HSE06 hybrid DFT predicts that K2Sb2TeSe3 (P1) (lattice fixed to that of Rb2Sb2TeSe3) has a theoretical smallest direct gap of 2.102 eV.